Simulation summary

GeTe₂ (germanium ditelluride) (I4₁/acd), temperature: 300 | r2SCAN | κph ∥ c (300 K, BTE, r2SCAN): 0.30 W/m-K
Be₂SiO₄ (beryllium silicate) (Pc), temperature: 300 | r2SCAN | κph ∥ c (300 K, BTE, r2SCAN): 95.32 W/m-K | phonon thermal conductivity divided by linear expansion coefficient at 300 K from r2SCAN: 19.58 MW/m
Au₂Zn₃ intermetallic (Fdd2) | r2SCAN+rVV10 | net magnetic moment μ: 0.0 Bohr magnetons per atom
VW6O12 (R3) | r2SCAN | G: 71 GPa | elastic modulus (E): 181 GPa
ScCu₂Al intermetallic (Fm3̄m), (221) face | PBEsol | vacuum work function: 3.6 eV
Li3Pd (Fm-3m), (311) surface | r2SCAN (remark: perhaps lowered by a distortion) | surface energy per unit area: 0.7 J/m2
beta-manganese(II) selenide | r2SCAN | density ρ: 4.46 g/cm^3 | formation energy with respect to competing phases: -204 meV/atom | energy of cohesion: 3.82 eV atom⁻¹; vs measured: MnSe (Fm-3m): density 5.45 g/cm³, cohesive energy 680 kJ/mol (heats of formation)
Cu3TaTe4 (P-43m), temperature: 600, bands: hse06, carriers: electrons, doping: 19 | AMSET without the carriers' screening of phonons (r2SCAN's bands fitted to HSE06's, with spin-orbit coupling) | relative contribution of polar optical phonons to electron scattering in the pure crystal at 600 K: 75 % | intrinsic electron–polar-phonon scattering rate at 600 K: 24.8 per ps | S (AMSET, ne = 10¹⁹ cm⁻³, T = 600 K): -517 uV/K